DFT results

| Formula | Symmetry | Method | Result |
|---|---|---|---|
| Rb$_{3}$Ru$_{2}$Cl$_{9}$ | P6$_{3}$/mmc | r2SCAN+rVV10 | average second-order on-site IFC of Rb atoms 25 N/m; average second-order on-site IFC of Ru atoms 341 N/m; average second-order on-site IFC of Cl atoms 91 N/m |
| Cu$_{2}$SnS$_{2}$ | Pm | r²SCAN | average second-order on-site IFC of Cu atoms 61 N/m; average second-order on-site IFC of Sn atoms 68 N/m; average second-order on-site IFC of S atoms 112 N/m |
| MgGaAlSe4 | I-4 | r2SCAN+rVV10 | average second-order on-site IFC of Mg atoms 96 N/m; average second-order on-site IFC of Ga atoms 161 N/m; average second-order on-site IFC of Al atoms 177 N/m; average second-order on-site IFC of Se atoms 132 N/m |
| BaTaNbS$_{6}$ | P3 | r2SCAN+rVV10 | average second-order on-site IFC of Ba atoms 47 N/m; average second-order on-site IFC of Ta atoms 219 N/m; average second-order on-site IFC of Nb atoms 233 N/m; average second-order on-site IFC of S atoms 133 N/m |
| β-MoSi$_{2}$ | - | r²SCAN | average second-order on-site IFC of Mo atoms 327 N/m; average second-order on-site IFC of Si atoms 183 N/m |
| BaIn(BO$_{3}$)F$_{2}$ | P6$_{3}$/m | r²SCAN | average second-order on-site IFC of Ba atoms 73 N/m; average second-order on-site IFC of In atoms 319 N/m; average second-order on-site IFC of B atoms 638 N/m; average second-order on-site IFC of O atoms 332 N/m; average second-order on-site IFC of F atoms 79 N/m |
| CoTe$_{6}$O$_{13}$ | P$\bar{1}$ | r2SCAN+U | average second-order on-site IFC of Co atoms 133 N/m; average second-order on-site IFC of Te atoms 391 N/m; average second-order on-site IFC of O atoms 194 N/m |
| Sr3US6 | R-3c | r2SCAN+rVV10 | average second-order on-site IFC of Sr atoms 69 N/m; average second-order on-site IFC of U atoms 365 N/m; average second-order on-site IFC of S atoms 98 N/m |
| Cu2HgGeTeS3 | Cm | r²SCAN | average second-order on-site IFC of Cu atoms 57 N/m; average second-order on-site IFC of Hg atoms 63 N/m; average second-order on-site IFC of Ge atoms 198 N/m; average second-order on-site IFC of Te atoms 139 N/m; average second-order on-site IFC of S atoms 129 N/m |
| Cu$_{2}$InF$_{6}$ | Pnnm | r²SCAN | average second-order on-site IFC of Cu atoms 130 N/m; average second-order on-site IFC of In atoms 314 N/m; average second-order on-site IFC of F atoms 96 N/m |
| CoIn$_{2}$SnO$_{6}$ | R3 | r2SCAN+U | average second-order on-site IFC of Co atoms 154 N/m; average second-order on-site IFC of In atoms 263 N/m; average second-order on-site IFC of Sn atoms 414 N/m; average second-order on-site IFC of O atoms 196 N/m |
| Li$_{2}$PtGa | F$\bar{4}$3m | r²SCAN | average second-order on-site IFC of Li atoms 55 N/m; average second-order on-site IFC of Pt atoms 105 N/m; average second-order on-site IFC of Ga atoms 105 N/m |
| InGeSe$_{3}$ | P$\bar{3}$1m | r2SCAN+rVV10 | average second-order on-site IFC of In atoms 93 N/m; average second-order on-site IFC of Ge atoms 232 N/m; average second-order on-site IFC of Se atoms 112 N/m |
| Ba4PdO6 | R-3c | r²SCAN | average second-order on-site IFC of Ba atoms 108 N/m; average second-order on-site IFC of Pd atoms 452 N/m; average second-order on-site IFC of O atoms 117 N/m |
| Ba$_{5}$Pt$_{2}$O$_{9}$ | P321 | r²SCAN | average second-order on-site IFC of Ba atoms 102 N/m; average second-order on-site IFC of Pt atoms 617 N/m; average second-order on-site IFC of O atoms 151 N/m |
| Ba$_{2}$Mo$_{3}$O$_{10}$ | C2/m | r2SCAN+U | average second-order on-site IFC of Ba atoms 79 N/m; average second-order on-site IFC of Mo atoms 548 N/m; average second-order on-site IFC of O atoms 215 N/m |
| MnPd$_{4}$ | I4/m | r²SCAN | average second-order on-site IFC of Mn atoms 90 N/m; average second-order on-site IFC of Pd atoms 133 N/m |
| AgZn$_{2}$AlSe$_{4}$ | I$\bar{4}$2m | r²SCAN | average second-order on-site IFC of Ag atoms 56 N/m; average second-order on-site IFC of Zn atoms 90 N/m; average second-order on-site IFC of Al atoms 173 N/m; average second-order on-site IFC of Se atoms 138 N/m |
| hexagonal InGaO$_{3}$ | P6$_{3}$/mmc | r²SCAN | average second-order on-site IFC of In atoms 262 N/m; average second-order on-site IFC of Ga atoms 299 N/m; average second-order on-site IFC of O atoms 215 N/m |
| Ba$_{3}$InRuIrO$_{9}$ | P6$_{3}$mc | r²SCAN | average second-order on-site IFC of Ba atoms 82 N/m; average second-order on-site IFC of In atoms 269 N/m; average second-order on-site IFC of Ru atoms 536 N/m; average second-order on-site IFC of Ir atoms 607 N/m; average second-order on-site IFC of O atoms 164 N/m |
| gittinsite (CaZrSi$_{2}$O$_{7}$) | - | r²SCAN | average second-order on-site IFC of Ca atoms 143 N/m; average second-order on-site IFC of Zr atoms 388 N/m; average second-order on-site IFC of Si atoms 721 N/m; average second-order on-site IFC of O atoms 308 N/m |
| YCuTe$_{2}$ | P3m1 | r2SCAN+rVV10 | average second-order on-site IFC of Y atoms 100 N/m; average second-order on-site IFC of Cu atoms 60 N/m; average second-order on-site IFC of Te atoms 109 N/m |
| Cs$_{3}$Mo$_{2}$Cl$_{9}$ | P6$_{3}$/mmc | r2SCAN+U+rVV10 | average second-order on-site IFC of Cs atoms 27 N/m; average second-order on-site IFC of Mo atoms 252 N/m; average second-order on-site IFC of Cl atoms 77 N/m |
| Cu$_{2}$Ge$_{2}$AsP$_{3}$ | C2 | r²SCAN | average second-order on-site IFC of Cu atoms 124 N/m; average second-order on-site IFC of Ge atoms 176 N/m; average second-order on-site IFC of As atoms 152 N/m; average second-order on-site IFC of P atoms 169 N/m |
| BaPtAsO$_{6}$ | P312 | r²SCAN | average second-order on-site IFC of Ba atoms 77 N/m; average second-order on-site IFC of Pt atoms 684 N/m; average second-order on-site IFC of As atoms 423 N/m; average second-order on-site IFC of O atoms 225 N/m |
| SrCaVF$_{6}$ | P$\bar{3}$1c | r2SCAN+U | average second-order on-site IFC of Sr atoms 124 N/m; average second-order on-site IFC of Ca atoms 169 N/m; average second-order on-site IFC of V atoms 258 N/m; average second-order on-site IFC of F atoms 91 N/m |
| PdPtS$_{2}$ | Pmmm | r²SCAN | average second-order on-site IFC of Pd atoms 197 N/m; average second-order on-site IFC of Pt atoms 244 N/m; average second-order on-site IFC of S atoms 238 N/m |
| YPt$_{2}$In | P6$_{3}$/mmc | r²SCAN | average second-order on-site IFC of Y atoms 107 N/m; average second-order on-site IFC of Pt atoms 104 N/m; average second-order on-site IFC of In atoms 134 N/m |
| Ba2SmMoO6 | P-1 | r2SCAN+U | average second-order on-site IFC of Ba atoms 85 N/m; average second-order on-site IFC of Sm atoms 247 N/m; average second-order on-site IFC of Mo atoms 454 N/m; average second-order on-site IFC of O atoms 152 N/m |
| GaSe | C2/m | r2SCAN+rVV10 | average second-order on-site IFC of Ga atoms 152 N/m; average second-order on-site IFC of Se atoms 127 N/m |
| Na3RhCl6 | P-31c, trigonal | r²SCAN | average second-order on-site IFC of Na atoms 34 N/m; average second-order on-site IFC of Rh atoms 317 N/m; average second-order on-site IFC of Cl atoms 81 N/m |
| Bi2MgS4 | C2/m | r²SCAN | average second-order on-site IFC of Bi atoms 112 N/m; average second-order on-site IFC of Mg atoms 69 N/m; average second-order on-site IFC of S atoms 93 N/m |